Computed values

Calculations on K4HF3 [P4/mmm] with SevenNet-0 (machine-learned potential) yield a bulk modulus of 23 GPa.
Calculations on a two-dimensional crystal of ordered Cd0.5Zn0.5Br2 with GGA-PBE yield a mean in-plane Young's modulus of the sheet of 24.47 N/m.